compound & method & r(Zn–H) for the bond formed in the first product [Å] & Mayer bond order (MBO) of the newly formed Zn–H bond in the first product & q_Zn (Hirshfeld, product 1) [e] & Si-Cl bond length in the second product (bond formed by the reaction) [Å] & Mayer bond order (MBO) of the newly formed Si–Cl bond in the second product & q(Si) (Hirshfeld, second product) [e] \\
\hline
ZnCl₂ + SiH(CH₃)₃ → ZnHCl + SiCl(CH₃)₃ (gas-phase ligand exchange) & ωB97X-D3(BJ) & 1.52 & 0.96 & 0.45 & 2.08 & 1.09 & 0.39 \\